{"compound": "monoclinic BaPdP2O7", "space_group": "C2/m, No. 12", "method": "r2SCAN+rVV10", "net magnetic moment μ [μ_B/atom]": 0.0}
{"compound": "trigonal CuBe4CoO6", "space_group": "P-3m1, No. 164", "method": "r2SCAN+U", "V/N [Å^3/atom]": 8}